Calculated properties

When Y3Rh9Sn3Si2 [P-62m] is calculated with r2SCAN, the bulk modulus is 167 GPa.
When Ca2Au6Si3 [P-62m] is calculated with r2SCAN, the bulk modulus is 93 GPa.
We ran r2SCAN on Mg5TiPd6 intermetallic [Cmmm] and found that its bulk modulus is 110 GPa.
We ran r2SCAN+rVV10 on Rb2AgVS4 [Fddd] and found that its bulk modulus is 22 GPa.
When ordered Ba0.5Sr0.5Si2 [C222_1] is calculated with r2SCAN, the bulk modulus is 60 GPa.
When Sc7Zr2 intermetallic [Cmcm] is calculated with r2SCAN, the bulk modulus is 64 GPa.
We ran r2SCAN on NdPtGa intermetallic [Pnma] and found that its bulk modulus is 110 GPa.
When CsBaPS4 [Pnma] is calculated with r2SCAN+rVV10, the bulk modulus is 26 GPa.
When erbium manganese oxide (ErMnO3) [P6_3cm] is calculated with r2SCAN+U, the bulk modulus is 174 GPa.
When Cu2GeSe3 [Cmc2_1] is calculated with r2SCAN, the bulk modulus is 67 GPa.
When HfPd6Cu intermetallic [P4/mmm] is calculated with r2SCAN, the bulk modulus is 183 GPa.
We ran r2SCAN on MgAl2TeO6 [C2/c] and found that its bulk modulus is 110 GPa.